Computed values

Within HSE06 (partly with r2SCAN force constants) + T-matrix and Boltzmann transport, potassium at the carbon position (KC) in beta-SiC (charge state +3, free-carrier scattering neglected) (remark: the same calculation in r2SCAN missed its lab check on dopants that give free carriers; the defect's scattering is probably a little low; may not be converged in the phonon mesh; from a small supercell, whose images affect the defect strongly) is found to have a threshold defect concentration (lowering the lattice thermal conductivity at 300 K by 10%) of 3.4e+18 cm⁻³ and a threshold defect concentration (lowering the lattice thermal conductivity at 300 K by 50%) of 5.1e+19 cm⁻³.